Simulation summary

Within r2SCAN+D3(BJ), Hf2ZrTiS2Se6 in Cm is found to have a mean distance from Zr to its 6 nearest neighbours of 2.668 Å and a mean distance from Ti to its 6 nearest neighbours of 2.577 Å.
Within PBE, ZrHf3CN3 in Amm2, orthorhombic is found to have a mean distance from Zr to its 6 nearest neighbours of 2.317 Å.
SnTiZrBa3O9 in Amm2, orthorhombic was studied in PBE, where its mean distance from Zr to its 6 nearest neighbours equals 2.102 Å.
Within PBEsol, TiZrHf4N6 in C2/m, monoclinic is found to have a mean distance from Zr to its 6 nearest neighbours of 2.273 Å and a mean distance from Ti to its 6 nearest neighbours of 2.210 Å.